First-principles data

PtAl (P213), free-standing 1.22 nm thick (100) film, 10 atomic layers, both faces Al/Pt-terminated and cut 0.92 Å above the next Al/Pt layer, with 4.2 Cl atoms/nm² adsorbed in an ordered layer on the top face, 300 K, current along the less conductive in-plane <100> axis by RPBE on rescaled r2SCAN geometries (remark: not checked against measurements) -> ballistic conductance per width (Fermi level shifted by -0.2 eV) 5.43 G₀/nm, ballistic conductance per width (Fermi level shifted by -0.1 eV) 3.76 G₀/nm, ballistic conductance per width (Fermi level shifted by +0.1 eV) 4.59 G₀/nm, ballistic conductance per width (Fermi level shifted by +0.2 eV) 4.61 G₀/nm
unsupported 8-cation-layer (101) slab cleaved from ferroelectric o-Hf<sub>0.5</sub>Zr<sub>0.5</sub>O<sub>2</sub> (Pca21), polar axis c, Hf and Zr in alternate planes, 1×2 cell, with 1 × (OH⁻ added on the positive face and H⁺ added on the negative face) per 74 Å² cell by r2SCAN+rVV10 (remark: not checked against measurements; includes the effect of the field from its faces' net charge; the bare film is only metastable) -> energy change from the bare film (per pair of charges put on the faces, taking up H2O, negative if favorable) -3.749 eV